- AlGa₆P₆Sb (R3m, no. 160): rSCAN (remark: doubtful: it includes the strain energy of another functional's geometry) formation energy -0.47 eV/atom
- ZnAs₂ (I4₁22, no. 98): RPA@r2SCAN formation energy -0.16 eV/atom; vs observed: ZnAs2 (P21/c): formation enthalpy -7.6 kcal/mol, or -0.11 eV/atom (298 K)
- MgTi3Pt4 (R-3m): r²SCAN formation energy -0.92 eV/atom
- AlZn₂AgSc₄ (C2, no. 5): r²SCAN formation energy -0.40 eV/atom
- ZnPb₂S₃ (Immm, no. 71): LAK (remark: doubtful: it includes the strain energy of another functional's geometry) formation energy -0.66 eV/atom
- Ni₄Au₅Pd (Cmmm, no. 65): PBEsol formation energy 0.06 eV/atom
- Zn₂Co₂ZrHf (Amm2, no. 38): PBEsol formation energy -0.40 eV/atom
- Al₃SbAs₂ (P3̄m1, no. 164): PBEsol formation energy -0.16 eV/atom
- Ni5Pd (P4/mmm), spins ferromagnetic: HSE06 (remark: doubtful: it includes the strain energy of another functional's geometry) formation energy -0.04 eV/atom
- UPt2 (Cmcm): PBEsol formation energy -0.61 eV/atom
- CuHgBeTe₃ (Imm2, no. 44): r²SCAN formation energy -0.20 eV/atom
- BaSrAu3Pb4As (Pmm2): LDA formation energy -0.43 eV/atom